{"compound": "zinc-blende AlAs", "space_group": "F-43m", "system": "S_As, q = +1", "method": "r2SCAN meta-GGA", "distance from S to Al (the 4 nearest Al) [Å]": 2.47, "stretching force constant between S and Al (the 4 nearest Al) [eV/Å²]": 2.0}